Computed values

| Formula | Symmetry | Case | Theory | Remark | Energy relative to its best terrace site [eV] |
|---|---|---|---|---|---|
| cubic Mo | Im-3m, no. 229 | atomic carbon adsorbed on the (110) surface, unreconstructed vicinal (5 4 -1) surface, steps along [1-11], terrace width 11.5 Å, one C per 8.1 Å of step length, C at a step site, bound to 2 step-edge and 2 terrace Mo atoms | RPBE on rescaled PBEsol geometries | not checked against measurements | 0.08 |
| hexagonal Ru | P63/mmc, no. 194 | atomic carbon adsorbed on the (0001) surface, C adsorbed in an hcp hollow at the close-packed B-type step ({111}-like microfacet) and coordinated to 1 edge and 2 terrace Ru, one adsorbate per 8.1 Å of step, unreconstructed stepped (01-19) surface, alternating A- and B-type steps, average terrace width 10.5 Å | GGA-PBEsol | not checked against measurements | 0.26 |
| cubic Cu | Fm-3m, no. 225 | atomic hydrogen adsorbed on the (111) surface, unreconstructed vicinal (557), A-type steps, 12.4 Å terraces, one H per 7.6 Å of step, H in an hcp site at the step, bound to 2 terrace and 1 step-foot Cu atoms | RPBE on rescaled PBEsol geometries | not checked against measurements | 0.05 |
| cubic Pt | Fm-3m, no. 225 | atomic sulfur adsorbed on the (111) surface, unreconstructed vicinal (557), A-type steps, 13.6 Å terraces, one S per 8.3 Å of step, S in an fcc site at the step, bound to 1 edge and 2 terrace Pt atoms | GGA-PBEsol | not checked against measurements | -0.03 |